Computed values

Crystal; Space group; Case; Functional; Distance from the La atom to its nearest neighbour, Te (charge 0) [Å]; Displacement of the La atom from the lattice site (charge 0) [Å]
BiSbTe3; P2/m; La replacing Bi, chemically ordered alloy; DD-RSH-CAM; 3.19; 0.05